Computed values

## CuCoSn4 [I422]
PET-OMat-S (machine-learned potential) results
remark: without LO-TO splitting
top zone-centre optical mode: 169 1/cm

## ScY3La2O9 [P3m1]
SevenNet-0+D3(BJ) (machine-learned potential) results
remark: without LO-TO splitting
top zone-centre optical mode: 607 1/cm

## GaHg2NaS4 [I-42m]
PET-MAD-S 1.6 (machine-learned potential) results
remark: without LO-TO splitting
top zone-centre optical mode: 342 1/cm

## PtNi2Ti [P4/mmm]
SevenNet-0 (machine-learned potential) results
remark: without LO-TO splitting
top zone-centre optical mode: 228 1/cm

## Ba2BO3Br [P321]
PBEsol results
remark: without LO-TO splitting
top zone-centre optical mode: 1207 1/cm

## CdTi2Sc2Sb [I4mm]
SevenNet-l3i5 (machine-learned potential) results
remark: without LO-TO splitting
top zone-centre optical mode: 212 1/cm

## Ga4B3N6P [R3m]
PET-OMat-S (machine-learned potential) results
remark: without LO-TO splitting
top zone-centre optical mode: 1121 1/cm

## Pd2Pt2Ba2Sb3 [I-4m2]
PET-MAD-S 1.6 (machine-learned potential) results
remark: without LO-TO splitting
top zone-centre optical mode: 193 1/cm

## Al2CoIr2MnTi2 [P-4m2]
r2SCAN results
remark: doubtful: the run may have ended in a false, metastable or unconverged electronic or spin state; without LO-TO splitting
top zone-centre optical mode: 364 1/cm

## Sn3NiAg2La3 [P-62m]
HSE06 results
remark: without LO-TO splitting
top zone-centre optical mode: 163 1/cm

## Pt2SrB2 [Fddd]
PET-OMat-S (machine-learned potential) results
remark: without LO-TO splitting
top zone-centre optical mode: 672 1/cm

## SnLi3Sr4 [Pmm2]
PET-OMat-S (machine-learned potential) results
remark: without LO-TO splitting
top zone-centre optical mode: 286 1/cm

## Pd4NiRu [Amm2]
PET-OMat-S (machine-learned potential) results
remark: without LO-TO splitting
top zone-centre optical mode: 222 1/cm

## Tl2SnSeTe [P21/m]
PET-OMat-S (machine-learned potential) results
remark: without LO-TO splitting
top zone-centre optical mode: 174 1/cm

## MnAg2MgO4 [P2/m]
MACE-MPA-0 (machine-learned potential) results
remark: without LO-TO splitting
top zone-centre optical mode: 544 1/cm

## BiLaBa2O6 [R-3]
MACE-MPA-0+D3(BJ) (machine-learned potential) results
remark: without LO-TO splitting
top zone-centre optical mode: 644 1/cm